Computed values

HSE06 on r²SCAN geometries predicts that an O atom (bonded to 4 In; 3.05 Å from the defect) at interstitial H (charge +1; as a hydroxyl; nearest metals In at 2.7 Å, In at 2.7 Å, In at 2.7 Å, In at 3.2 Å and In at 3.2 Å) in amorphous In-Ga-Zn oxide (In:Ga:Zn = 10:1:1) (remark: such values missed their lab check; a learned potential made the glass; the structure isn't a minimum in HSE06) has a quadrupole coupling C_Q of ¹⁷O of 2.54 MHz. HSE06 on r²SCAN geometries predicts that an O atom (bonded to 2 Ga and 1 Zn; 3.32 Å from the defect) at interstitial H (charge -1; as H on metal; nearest metals Ga at 1.6 Å, Ga at 2.7 Å, Ga at 2.9 Å, Zn at 3.2 Å and Zn at 3.4 Å) in amorphous multicomponent oxide with In, Ga and Zn cations in a mole ratio of 1:2:1 (remark: such values missed their lab check; a learned potential made the glass; usually not the lowest form at this charge) has a quadrupole coupling C_Q of ¹⁷O of 5.50 MHz. LAK on r²SCAN geometries gives an O atom (bonded to 2 In and 1 Ga; 2.69 Å from the defect) at an O vacancy holding one H (charge +1; as H on metal; the missing O was bonded to 2 In and 2 Zn; nearest metals Zn at 1.7 Å, In at 2.2 Å, In at 2.5 Å, Zn at 2.7 Å and Ga at 3.2 Å) in amorphous multicomponent oxide with In, Ga and Zn cations in a mole ratio of 1:1:2 (remark: such values missed their lab check; a learned potential made the glass) a quadrupole coupling C_Q of ¹⁷O of 4.45 MHz. r2SCAN meta-GGA gives an O atom (bonded to 1 Ga and 2 Zn; 3.10 Å from the defect) at an O vacancy (charge +2; the missing O was bonded to 1 Ga and 2 Zn; nearest metals Zn at 1.9 Å, Ga at 2.4 Å, Zn at 2.4 Å, Ga at 2.7 Å and Zn at 2.8 Å) in amorphous oxide of Ga and Zn in the atomic ratio 1:1 (remark: such values missed their lab check; a learned potential made the glass; the sign means little, as η is near 1) a quadrupole coupling C_Q of ¹⁷O of 3.26 MHz and a field-gradient asymmetry η of 0.94. HSE06 on r²SCAN geometries gives an O atom (bonded to 3 In and 1 Zn; 3.34 Å from the defect) at an O vacancy with one H 2.6 Å away (charge -1; as H on metal; the missing O was bonded to 3 In; the metals nearest to the vacant site are In at 1.5 Å, In at 2.0 Å, In at 2.3 Å, Ga at 3.1 Å and Zn at 3.2 Å) in amorphous In-Ga-Zn oxide (In:Ga:Zn = 2:3:1) (remark: such values missed their lab check; a learned potential made the glass; metals trap two of the electrons, and in HSE06 such forms are almost never as stable as charge +1) a quadrupole coupling C_Q of ¹⁷O of -2.47 MHz. r2SCAN meta-GGA gives an O atom (bonded to 2 In and 2 Zn; 2.94 Å from the defect) at interstitial H (charge -1; as a hydroxyl; nearest metals Zn at 2.4 Å, Zn at 2.7 Å, Zn at 2.7 Å, In at 2.8 Å and In at 2.9 Å) in amorphous In-Zn oxide (In:Zn = 2:1) (remark: such values missed their lab check; a learned potential made the glass; it may ionize in a larger cell; metals trap two of the electrons, and in HSE06 such forms are almost never as stable as charge +1; includes a lasting rearrangement of the glass) a quadrupole coupling C_Q of ¹⁷O of -3.04 MHz and a field-gradient asymmetry η of 0.52. r2SCAN meta-GGA predicts that an O atom (bonded to 2 In and 1 Ga; to 2 In and 2 Ga without the defect; 3.32 Å from the defect) at an O vacancy (charge +2; the missing O was bonded to 1 In and 2 Ga; nearest metals Ga at 2.1 Å, Ga at 2.2 Å, In at 2.9 Å, In at 3.3 Å and Ga at 3.4 Å) in amorphous oxide of In and Ga in the atomic ratio 1:2 (remark: such values missed their lab check; a learned potential made the glass) has a quadrupole coupling C_Q of ¹⁷O of 3.16 MHz and a field-gradient asymmetry η of 0.16. r2SCAN meta-GGA gives an O atom (bonded to 3 Ga; 3.09 Å from the defect) at an O vacancy with two H 4.0 and 5.8 Å away (charge +2; as one H on metal and a hydroxyl; the missing O was bonded to 3 Ga; the metals nearest to the vacant site are Ga at 2.1 Å, Ga at 2.2 Å, Ga at 2.6 Å, Ga at 2.8 Å and Ga at 3.0 Å) in amorphous oxide of In and Ga in the atomic ratio 1:5 (remark: such values missed their lab check; a learned potential made the glass; includes a lasting rearrangement of the glass) a quadrupole coupling C_Q of ¹⁷O of 5.11 MHz and a field-gradient asymmetry η of 0.87. HSE06 on r²SCAN geometries gives an O atom (bonded to 1 Ga and 3 Zn; 3.09 Å from the defect) at an O vacancy (charge 0; the missing O was bonded to 2 Ga and 1 Zn; nearest metals Zn at 1.5 Å, Ga at 1.9 Å, Ga at 2.4 Å, Ga at 2.9 Å and Zn at 3.2 Å) in amorphous oxide of Ga and Zn in the atomic ratio 1:2 (remark: such values missed their lab check; a learned potential made the glass; includes a lasting rearrangement of the glass) a quadrupole coupling C_Q of ¹⁷O of -2.47 MHz. HSE06 on r²SCAN geometries predicts that an O atom (bonded to 2 In and 1 Ga; 3.62 Å from the defect) at interstitial H (charge -1; as H on metal; nearest metals In at 1.9 Å, In at 1.9 Å, In at 2.4 Å, In at 3.1 Å and In at 3.2 Å) in amorphous oxide of In and Ga in the atomic ratio 3:1 (remark: such values missed their lab check; a learned potential made the glass; usually not the lowest form at this charge) has a quadrupole coupling C_Q of ¹⁷O of 5.25 MHz. LAK on r²SCAN geometries gives an O atom (bonded to 3 In; to 4 In without the defect; 3.40 Å from the defect) at an O vacancy (charge 0; the missing O was bonded to 3 In; nearest metals In at 1.8 Å, In at 2.0 Å, In at 2.6 Å, In at 3.5 Å and In at 3.8 Å) in In2O3 (amorphous) (remark: such values missed their lab check; a learned potential made the glass; the structure isn't a minimum in HSE06) a quadrupole coupling C_Q of ¹⁷O of 3.27 MHz. HSE06 on r²SCAN geometries predicts that an O atom (bonded to 1 In and 3 Zn; 3.23 Å from the defect) at an O vacancy with one H 6.8 Å away (charge +1; as H on metal; the missing O was bonded to 2 In, 1 Ga and 1 Zn; the metals nearest to the vacant site are Zn at 1.9 Å, In at 1.9 Å, Ga at 2.3 Å, In at 2.5 Å and In at 3.4 Å) in amorphous multicomponent oxide with In, Ga and Zn cations in a mole ratio of 3:2:1 (remark: such values missed their lab check; a learned potential made the glass; includes a lasting rearrangement of the glass) has a quadrupole coupling C_Q of ¹⁷O of -2.88 MHz.